CsH2P (Cm) by PBEsol => computed band gap 1.47 eV
Au2 Cl4 Zn1 (I-42m) by LDA => computed smallest direct gap 0.841 eV